Simulation summary

RbH2OF (Pnma, No. 62), selenium-on-fluorine substitution, 1 out of 8 by r2SCAN → lattice constant a 8.006 Å, lattice constant b 4.300 Å, lattice constant c 8.750 Å, mean distance from the doped site to its 2 nearest neighbours 2.237 Å, change in volume per atom 9.028 %
Au2Y (I4/mmm, No. 139), indium-on-gold substitution, 1 out of 18 by r2SCAN → lattice constant a 3.729 Å, lattice constant c 9.097 Å, mean distance from the doped site to its 10 nearest neighbours 3.065 Å, change in volume per atom 1.101 %
ZnAl2O4 spinel (Fd-3m), Ir substituting for Zn, 1 in 8 by r2SCAN → lattice constant a 8.116 Å, mean distance from the doped site to its 4 nearest neighbours 2.076 Å, change in volume per atom 1.372 %
Sc2SiTe (R-3m, No. 166) by r2SCAN → lattice constant a 3.996 Å, lattice constant c 20.11 Å
MnPdSrGe2 (I-4m2, No. 119) by PBEsol → lattice constant a 4.253 Å, lattice constant c 10.52 Å, density 6.880 g/cm³, mean distance to the nearest neighbour 2.649 Å, shortest distance between two atoms 2.489 Å
Cu8YMg3 (Cm, No. 8), nickel-on-copper substitution (site 1 of 4), 1 out of 24 by r2SCAN → lattice constant a 8.605 Å, lattice constant b 4.963 Å, lattice constant c 8.714 Å, mean distance from the doped site to its 6 nearest neighbours 2.528 Å, change in volume per atom -0.446 %
Ge2Si3C2 (R3m) by r2SCAN → lattice constant a 3.447 Å, lattice constant c 61.21 Å
CdCu2SiS4 (Pmn21, No. 31), niobium-on-cadmium substitution, 1 out of 4 by HSE06 → lattice constant a 7.631 Å, lattice constant b 6.509 Å, lattice constant c 6.239 Å, mean distance from the doped site to its 4 nearest neighbours 2.461 Å, change in volume per atom -0.624 %